First-principles data

crystal; case; method; remark; result
clean Pt(111) surface; one impact of a neutral 6.8 eV Xe atom, incident at 30° from the normal, on a line that passes 1.75 Å from Pt at the top and 1.50 Å from Pt at the top, slab at 0 K, depths below the host's highest atom, negative above it; r2SCAN molecular dynamics; one trajectory, not a mean; net potential-energy increase ΔEp after 401.5 fs 1.21 eV
clean W(100) surface; one impact of a neutral 15 eV He atom, incident along the normal, on a line that passes 1.08 Å from W at the top and 1.44 Å from W 1.5 Å below the top, slab at 0 K, depths below the host's highest atom, negative above it; r2SCAN molecular dynamics; one trajectory, not a mean; "net potential-energy increase ΔEp after 0.5 fs 0.03 eV; net potential-energy increase ΔEp after 2.9 fs 0.10 eV; net potential-energy increase ΔEp after 5.3 fs 0.29 eV; net potential-energy increase ΔEp after 7.8 fs 1.13 eV; net potential-energy increase ΔEp after 10.5 fs 5.62 eV; net potential-energy increase ΔEp after 13.6 fs 4.30 eV"
fluorine-terminated silicon (100) in the 2×1 reconstruction (one F at each end of every dimer); one impact of a neutral 15 eV Ar atom, incident along the normal, aimed at a point 0.1 Å from the highest atom, which is F, on a line that passes 0.11 Å from F 1.5 Å above the top and 0.60 Å from Si at the top, slab at 0 K, depths below the host's highest atom, negative above it; r2SCAN molecular dynamics; "the total energy wasn't well conserved; one trajectory, not a mean"; "net potential-energy increase ΔEp after 1.3 fs -0.01 eV; net potential-energy increase ΔEp after 8.9 fs 0.13 eV; net potential-energy increase ΔEp after 16.7 fs 1.84 eV; net potential-energy increase ΔEp after 23.9 fs 6.58 eV; net potential-energy increase ΔEp after 28.5 fs 7.35 eV; net potential-energy increase ΔEp after 70 fs 8.58 eV"
rearranged form of amorphous SiO2 with F; one impact of a neutral 25 eV Ar atom, incident along the normal, aimed at a point 0.1 Å from the middle of the widest gap between the top atoms, on a line that passes 1.84 Å from F 0.5 Å below the top and 1.56 Å from O 1.2 Å below the top, slab at 0 K, depths below the host's highest atom, negative above it; r2SCAN molecular dynamics; "the total energy wasn't well conserved; one trajectory, not a mean; a learned potential made the glass"; "net potential-energy increase ΔEp after 39.8 fs 4.03 eV; net potential-energy increase ΔEp after 47 fs 7.48 eV; net potential-energy increase ΔEp after 55.6 fs 12.64 eV; net potential-energy increase ΔEp after 118 fs 14.94 eV; net potential-energy increase ΔEp after 224.2 fs 13.80 eV; net potential-energy increase ΔEp after 335.9 fs 10.86 eV"
bare p(2×2)-reconstructed Si0.5Ge0.5(100) surface with buckled dimers; recoil ejection of Si from the surface, kick 25° from the outward normal at a random open azimuth to the Si atom, which has 3 Si-Ge bonds to the surface and lies 0.88 Å below the highest atom, 1.22 nm² cell at 0 K, one trajectory after a recoil of 6.818 eV; r2SCAN molecular dynamics; -; "net potential-energy increase ΔEp after 9.34 fs 0.78 eV; net potential-energy increase ΔEp after 18.02 fs 1.67 eV; net potential-energy increase ΔEp after 27.41 fs 2.41 eV; net potential-energy increase ΔEp after 37.96 fs 3.57 eV; net potential-energy increase ΔEp after 50.81 fs 4.63 eV; net potential-energy increase ΔEp after 69.84 fs 5.31 eV"
hydroxylated monoclinic HfO2(-111), with 2.3 terminal OH and 2.3 bridging OH per nm², then modified (OH replaced by Cl: 3.1 per nm²); recoil ejection of Cl from the surface, kick along the outward normal to the Cl atom, which has 2 Cl-Hf bonds to the surface and lies 0.28 Å below the highest atom, 1.31 nm² cell at 0 K, one trajectory after a recoil of 6.889 eV; r2SCAN molecular dynamics; the fragment may still share charge with the slab where its flight was stopped; "net potential-energy increase ΔEp after 8.75 fs 0.71 eV; net potential-energy increase ΔEp after 17.75 fs 1.80 eV; net potential-energy increase ΔEp after 28.25 fs 2.80 eV; net potential-energy increase ΔEp after 38.75 fs 3.49 eV; net potential-energy increase ΔEp after 52.25 fs 4.07 eV; net potential-energy increase ΔEp after 65.75 fs 4.45 eV"